First-principles data

- CdMg3Se2Te2 [R3m]: DFT-r2SCAN directional harmonic mean hole mass ⟨1/m_h*⟩⁻¹ 0.462 m0